Calculated properties

When the point defect Ti_Sb in cuprous hexafluoroantimonate (#225) (1/4 substitution) is calculated with DFT-r2SCAN, the density of states within about 0.4 eV of the Fermi level is 0.243 states/eV per atom, the spin polarisation near the Fermi level is -85.54 %, the net spin moment of the cell is 1 μB and the largest spin moment on one atom is 0.318 μB.
When a BaSrPt(11-20) slab (#156) (film 6.6 angstroms in thickness) is calculated with DFT-r2SCAN, the surface energy is 0.57 J/m2.
We ran EAM (force field) on a Pt5Ni4Cu(1 1 0) slab (#123) (film 7.6 angstroms in thickness) and found that its surface energy is 2.48 J/m2.
When a Fe2Co(10-10) slab (#164) (film 3.4 angstroms in thickness) is calculated with DFT-PBEsol, the mean distance to the nearest neighbour is 2.260 Å, the distance between the film's outermost nuclei is 2.326 Å and the shortest distance between two atoms is 2.180 Å.
When the point defect V_As× (site 2 of 2) in ordered In0.5Ga0.5As (#26) (32-atom simulation cell, with respect to the elemental phases) is calculated with DFT-r2SCAN, the formation energy is 2.89 eV.
When the point defect P_Se in ordered PbS0.25Se0.5Te0.25 (#65) (1/8 substitution) is calculated with SevenNet-0 (machine-learned potential), the substitution energy is 1.52 eV.
We ran DFT-PBEsol on Ti3In (#139) and found that its formation energy is -0.17 eV/atom.
We ran HISS+SOC on an Y2IrSi2(1 0 0) slab (#127) (film 9.7 angstroms in thickness) and found that its computed band gap is 0.00 eV.
We ran DFT-PBEsol on ordered TaPd9In1.5Ga0.5 (#139) and found that its density of states within about 0.4 eV of the Fermi level is 0.434 states/eV per atom and its energy of mixing from TaPd9Ga2 and TaPd9In2 in the I4/mmm structure is 5.461 meV/atom.
When Ni3Sn2Sb2 (Cm) is calculated with DFT-r2SCAN, the shortest distance between two atoms is 2.513 Å.
When SrYAuSe3 (#11) is calculated with SCAN (remark: doubtful: it includes the strain energy of another functional's geometry), the formation energy is -1.68 eV/atom.
We ran DFT-HSE06 on calcium silicon nitride (#122) and found that its mean electron effective mass is 1.14 m_e.
When the (0 0 1) face of rubidium tetrabromoaurate(III) (#14) (film 8.7 angstroms in thickness) is calculated with DFT-r2SCAN, the ionization energy is 6.99 eV.
We ran SevenNet-l3i5 (machine-learned potential) on the point defect V_Zn× (next to 4 Ni, 9 Zn and 1 Zr) in ZrNi5Zn7 (#5) (26-atom simulation cell, with respect to the elemental phases) and found that its formation energy is 1.24 eV.
When the point defect Si_Ga (site 2 of 2) in ordered Sc0.375In0.375Ga0.25N (#10) (1/4 substitution) is calculated with DFT-r2SCAN, the lattice constant a is 5.531 Å, the lattice constant b is 6.319 Å, the lattice constant c is 5.581 Å, the mean distance from the doped site to its 6 nearest neighbours is 2.095 Å and the change in volume per atom is 0.325 %.
When an ordered Mg0.5Zn0.5Se(1 1 0) slab (#33) (film 10.7 angstroms in thickness) is calculated with optB88-vdW (remark: doubtful: it includes the strain energy of another functional's geometry), the surface energy is 0.72 J/m2.